| formula | space group | system | experimental value | functional | remark | surface energy [J/m^2] |
|---|---|---|---|---|---|---|
| Fe$_{5}$O$_{8}$ | No. 12 | (1 1 0) surface plane, 9.5 Å film | - | DFT-PBEsol | - | 1.13 |
| MgZrZn2 | P4/mmm | (110) surface, 10.9 Å film | - | r2SCAN+SOC | - | 1.32 |
| Fe$_{2}$Mg | No. 194 | (10$\bar{1}$0) surface plane, 12.4 Å film | - | r2SCAN+rVV10 | - | 1.63 |
| CuPd$_{3}$Pt$_{2}$ | No. 123 | (1 1 0) surface plane, 5.8 Å film | - | EAM (force field) | - | 1.89 |
| celestine (SrSO4) | Pnma | (001) surface, 10.3 Å film | - | MACE-MPA-0 (machine-learned potential) | - | 0.49 |
| CoCuAl2 | Fm-3m | (110) surface, 4.1 Å film | - | SevenNet-0 (machine-learned potential) | - | 1.35 |
| BaAg3Sn | I4mm | (100) surface, 5.0 Å film | - | r2SCAN+rVV10+SOC | doubtful: it includes the strain energy of another functional's geometry | 0.85 |
| GaKH$_{2}$ | No. 63 | (0 0 1) surface plane, 9.0 Å film | - | DFT-PBEsol | - | 0.55 |
| Pt4Zn3Ga | I4/mmm | (100) surface, 10.0 Å film | - | PET-OMat-S (machine-learned potential) | - | 1.34 |
| ZrScSi | No. 129 | (1 0 0) surface plane, 16.0 Å film | - | SOGGA | doubtful: it includes the strain energy of another functional's geometry | 1.76 |
| orthorhombic platinum monogermanide | - | (1 1 0) surface plane, 9.4 Å film | - | DFT-r2SCAN | - | 1.33 |
| V4GaGeC2 | P-6m2 | (11-20) surface, 7.3 Å film | - | HSE12 | doubtful: it includes the strain energy of another functional's geometry | 2.75 |
| Ga$_{4}$Rh$_{5}$Mo | No. 123 | (1 1 0) surface plane, 8.1 Å film | - | DFT-HSE06 | doubtful: it includes the strain energy of another functional's geometry | 1.73 |
| SnPbSSe | No. 166 | (10$\bar{1}$0) surface plane, 3.6 Å film | - | DFT-HSE06 | doubtful: it includes the strain energy of another functional's geometry | 0.35 |
| HfTiCu | I4mm | (110) surface, 10.7 Å film | - | DFT-r2SCAN | - | 2.11 |
| vanadium metal | No. 229 | (1 1 1) surface plane, 12.0 Å film | V (bcc, Im-3m): mean surface energy 2.5 J/m² | DFT-HSE06 | doubtful: it includes the strain energy of another functional's geometry | 2.85 |
| Ni$_{7}$W$_{6}$ | No. 166 | (10$\bar{1}$1) surface plane, 12.1 Å film | - | vdW-DF3-opt1 | doubtful: it includes the strain energy of another functional's geometry | 3.34 |
| AgMgBa | No. 129 | (1 0 0) surface plane, 7.0 Å film | - | DFT-PBEsol | - | 0.59 |
| CoFe$_{2}$ | No. 164 | (10$\bar{1}$0) surface plane, 13.7 Å film | - | DFT-HSE06 | doubtful: it includes the strain energy of another functional's geometry | 2.62 |
| Sn$_{2}$Zn$_{2}$Y | No. 63 | (0 0 1) surface plane, 8.6 Å film | - | PET-OMat-S (machine-learned potential) | - | 0.73 |
| Pb2SnS3 | Pmmn | (010) surface, 18.6 Å film | - | MACE-MPA-0 (machine-learned potential) | - | 0.25 |
| GaInS$_{2}$Se | No. 8 | (0 1 0) surface plane, 7.6 Å film | - | DFT (LDA) | doubtful: it includes the strain energy of another functional's geometry | 0.39 |
| Sc2Cu2Sn | Cmmm | (110) surface, 11.8 Å film | - | DFT (LDA) | doubtful: it includes the strain energy of another functional's geometry | 1.64 |
| Ca2PtAu | Amm2 | (010) surface, 3.9 Å film | - | CHGNet 0.3.0 (machine-learned potential) | - | 0.61 |
| Al$_{2}$CuPd$_{2}$Y$_{3}$Mg | No. 38 | (1 1 0) surface plane, 7.5 Å film | - | DFT-PBEsol | - | 1.49 |
| RhCsSe$_{2}$ | No. 160 | (11$\bar{2}$0) surface plane, 7.8 Å film | - | MS-PBEl | doubtful: it includes the strain energy of another functional's geometry | 0.32 |
| Zn$_{2}$Au$_{2}$Ti | No. 63 | (0 1 0) surface plane, 8.6 Å film | - | PET-OMAD-S (machine-learned potential) | - | 1.20 |
| CaMnRuGe2 | I-4m2 | (100) surface, 8.0 Å film | - | PET-OMat-S (machine-learned potential) | - | 1.37 |
| SrGeV2O8 | C2/m | (110) surface, 9.2 Å film | - | DFT-PBEsol | - | 0.79 |
| BiCa$_{4}$Te$_{2}$Br | No. 139 | (1 0 0) surface plane, 6.3 Å film | - | GAM | doubtful: it includes the strain energy of another functional's geometry | 0.21 |
| CoMoVTi | No. 99 | (1 1 0) surface plane, 6.4 Å film | - | DFT-PBEsol | - | 2.58 |
| AuCaAs | No. 186 | (11$\bar{2}$0) surface plane, 6.6 Å film | - | TM | doubtful: it includes the strain energy of another functional's geometry | 0.88 |